First-principles data

* Ni3Si (Pm-3m), Pt on Si's site: r2SCAN (remark: not checked against measurements) solution energy of Pt relative to bulk Pt and bulk Si 2.65 eV
* Co interstitial in a-TeO2, q = +2, midgap Fermi level, mean over the most stable site in each supercell: r2SCAN+rVV10 on r2SCAN geometries (remark: not checked against measurements; a learned potential made the glass) E_sol (ref. bulk Co) -0.50 eV, solution energy relative to a free Co atom -5.40 eV
* interstitial Pb atom in amorphous hydrogenated silicon nitride, a-SiN:H, containing 20 at.% H, q = +3, midgap Fermi level, mean over the most stable site in each supercell: HSE06 on r2SCAN geometries (remark: not checked against measurements; the glass is a bond-switching model; charge or spin leaves the guest in some cells; the guest binds to a flaw of the glass in some cells; this method may prefer other sites) solution energy relative to a free Pb atom 1.96 eV
* an extra Ag atom in amorphous sp²-bonded BN, charge +1, Fermi level at mid-gap, mean over cells' lowest sites: r2SCAN (remark: not checked against measurements; the glass is a bond-switching model; the glass settled further in some cells) E_sol (ref. bulk Ag) 1.27 eV, solution energy relative to a free Ag atom -1.60 eV
* WN (Pm-3m), interstitial cadmium atom: optB86b-vdW on r2SCAN geometries (remark: not checked against measurements; it pushes an atom of W off its site) dissolution energy of Cd, referenced to bulk Cd 4.47 eV
* AlSc (Pm-3m), vanadium replacing scandium: PBEsol on r2SCAN geometries (remark: not checked against measurements) solution energy of V relative to bulk V and bulk Sc 1.54 eV
* NbN (P-6m2), O bound to the N vacancy, O coordinated by 6 Nb and 2 N, vacancy formation energy included, O referenced to O2 gas and removed N to elemental N: PBEsol on rescaled r2SCAN geometries (remark: not checked against measurements) solution energy without ZPE correction -1.07 eV, dissolution energy with r2SCAN zero-point correction -1.04 eV
* single Ag impurity in hydrogenated a-SiC with 42% H, charge state q = 0, lowest-energy site per supercell, averaged over supercells: r2SCAN (remark: not checked against measurements; the glass is a bond-switching model) E_sol (ref. bulk Ag) 2.19 eV, solution energy relative to a free Ag atom -0.69 eV
* Nb4N3 (I4/mmm), gold replacing niobium, most favorable crystallographically distinct site: RPBE on r2SCAN geometries (remark: not checked against measurements) solution energy of Au relative to bulk Au and bulk Nb 3.47 eV
* interstitial Nb atom in amorphous hydrogenated silicon nitride, a-SiN:H, containing 20 at.% H, q = +2, midgap Fermi level, mean over the most stable site in each supercell: HSE06 on r2SCAN geometries (remark: not checked against measurements; the glass is a bond-switching model) solution energy relative to a free Nb atom -3.97 eV
* ZrC (Fm-3m), interstitial Ir: PBEsol on r2SCAN geometries (remark: not checked against measurements; it pushes an atom of C off its site) dissolution energy of Ir, referenced to bulk Ir 7.00 eV
* NbB2 (P6/mmm), interstitial O, most stable site, O next to 2 B, O taken from H2O with release of H2: r2SCAN (remark: not checked against measurements; the real crystal is probably full of vacancies, unlike this ideal one) solution energy without ZPE correction 4.15 eV, heat of solution with zero-point correction 3.97 eV
* MoC (P-6m2), interstitial iridium atom: optB86b-vdW on r2SCAN geometries (remark: not checked against measurements; it pushes an atom of C off its site) dissolution energy of Ir, referenced to bulk Ir 9.50 eV
* an extra Ru atom in amorphous Y2Si2O7, charge +3, Fermi level at mid-gap, mean over cells' lowest sites: DD-PBE0 on r2SCAN geometries (remark: not checked against measurements; a learned potential made the glass) solution energy relative to a free Ru atom -2.75 eV
* IrSi (Pnma), Cd on Si's site: PBEsol on r2SCAN geometries (remark: not checked against measurements) solution energy of Cd relative to bulk Cd and bulk Si 2.81 eV
* Ta interstitial in a-W39Si23N38, inserted into the largest voids, then relaxed, average over sites: PBEsol on r2SCAN geometries (remark: not checked against measurements; a learned potential made the glass; the glass settled further at some sites) E_sol (ref. bulk Ta) -0.93 eV